DFT results

crystal, space group, method, result
ZrCu4Si2, P4_2/mnm, r2SCAN, shortest Cu–Si bond length 2.35 Å; shortest Zr–Si bond length 2.84 Å
Co3RuIr12, P4/mmm, r2SCAN, shortest Co–Ir bond length 2.64 Å; Ir–Ir nearest-neighbor distance 2.68 Å; shortest Ru–Ir bond length 2.68 Å
Ti3VMn2, P4/mmm, r2SCAN, shortest Ti–Mn bond length 2.67 Å; shortest Ti–V bond length 2.74 Å
TiMn5Co6, Immm, r2SCAN, shortest Mn–Co bond length 2.47 Å; shortest Ti–Co bond length 2.49 Å
C15H14FNO2, C2, r2SCAN+rVV10, shortest H–O bond length 1.02 Å; shortest C–H bond length 1.08 Å; shortest C–N bond length 1.28 Å; shortest C–O bond length 1.34 Å; shortest C–F bond length 1.35 Å; C–C nearest-neighbor distance 1.38 Å
Cs2FeTe3, Cmcm, r2SCAN+rVV10, shortest Fe–Te bond length 2.53 Å; shortest Cs–Te bond length 3.85 Å
Ca2CuP, P2_1/m, r2SCAN, shortest Cu–P bond length 2.51 Å; shortest Ca–Cu bond length 2.93 Å
C18H28Cl4N4O10S2Zn, P-1, r2SCAN+rVV10, shortest H–C bond length 1.09 Å; shortest C–O bond length 1.25 Å; shortest N–C bond length 1.32 Å; C–C nearest-neighbor distance 1.40 Å; shortest O–S bond length 1.44 Å; shortest C–Cl bond length 1.72 Å
La2PdTe, Cmcm, r2SCAN+rVV10, Pd–Pd nearest-neighbor distance 3.04 Å; shortest La–Pd bond length 3.08 Å; shortest La–Te bond length 3.21 Å
SrCu2Sb2O4Se2, I4/mmm, r2SCAN+rVV10, shortest Sb–O bond length 2.08 Å; shortest Cu–Se bond length 2.42 Å; shortest Sr–O bond length 2.52 Å
CuZnSb, F-43m, r2SCAN, shortest Cu–Sb bond length 2.62 Å; shortest Cu–Zn bond length 2.62 Å
AcScWO6, P-31c, r2SCAN, shortest W–O bond length 1.92 Å; shortest Sc–O bond length 2.09 Å; shortest Ac–O bond length 2.54 Å